Task: estimate the HSE06 on a learned potential's paths result for Ag_i migration in AgBiW2O8 [C2/m] (ion charge: 1, path: the easiest).
Answer: migration barrier 1.62 eV